First-principles data

When zinc-blende SiC is calculated with DFT (r2SCAN), the energy per atom referenced to the R3m structure is 0.07 meV atom⁻¹.